Computed values

Ga5P3Sb2 (space group Imm2, no. 44) was studied in r2SCAN (remark: without LO-TO splitting), where its top zone-centre optical mode equals 375 1/cm.